[PBEsol] tetragonal KLaSn2O6 (space group P4/mmm), -2.4% uniaxial strain along [100]: energy relative to the unstrained cell = 6.838 meV/atom, uniaxial stress, positive in tension = -6.753 GPa
[PBEsol] hexagonal YSi2 (space group P6/mmm), +1.12% shear strain between [1-100] and [11-20] (remark: doubtful: the k-mesh, or the interpolation on it, may be too coarse): energy relative to the unstrained cell = -0.295 meV/atom, shear stress = -0.321 GPa